Computed values

At the DFT (LDA) level, potassium palladium platinum telluride (K₂Pd₂PtTe₄) (C2/m) (remark: doubtful: it relaxed to a cell whose proportions differ from the given one's by over 8%) shows a mixing energy relative to K₂Pt₃Te₄ and K₂Pd₃Te₄ in the Fmmm structure of 0.950 meV/atom. According to HSE06@PBE, SrZnAsF (P4/nmm) (in the unit cell of BaZnAsF) has a computed band gap E_g of 1.35 eV.